We ran GGA-PBEsol on a (110) slab of t-lanthanum orthovanadate (t_film = 10.5 Å) and found that its surface energy is 0.7 J/m².